Simulation summary

Calculations on B2O3-I with r²SCAN+U yield a compression modulus of 51 GPa. Experiment gives B2O3 (amorphous, glass) a bulk modulus of 14.2 GPa (ultrasonic). Calculations on GaSb3O6 [Cc] with r²SCANh yield a computed energy band gap of 4.24 eV.